AlH adsorbed on Al-terminated γ-TiAl(110) by rev-vdW-DF2 => shortest interfacial Al–Ti bond, adsorbate Al to surface Ti 2.57 Å, shortest adsorbate-surface Al-Al bond length 2.83 Å, Al-H bond length of the adsorbed species 1.59 Å